Computed values

| crystal | space group | case | method | volume [Å^3/atom] |
|---|---|---|---|---|
| TiWRu₆Al₄ intermetallic | Pmma | superlattice, 2/2 stacking | PET-MAD-S 1.6 (machine-learned potential) | 13.8 |
| ordered GeAs₀.₅P₀.₅ | Aem2 | superlattice, 2/2 stacking | PET-OMat-S (machine-learned potential) | 19.7 |